First-principles data

We ran DFT (r2SCAN) on the (11-20) surface plane of rhombohedral copper aluminum diselenide (CuAlSe2) in R3m (film 11.9 angstroms in thickness) and found that its average nearest-neighbor distance ⟨dNN⟩ is 2.353 Å, its extent of the slab's atomic coordinates along the surface normal is 10.96 Å and its shortest interatomic contact is 2.293 Å.